Within TASK, Ga on Al's site near the interface of amorphous Al2O3 on amorphous InGa3Zn2O8 (0.8 Å into the amorphous Al2O3 from interface 1, at a site bonded to 6 O) (remark: one site in one model; shallow levels aren't counted) is found to have a stable charge state q for any EF in the a-InGa3Zn2O8 gap of 0.00 e.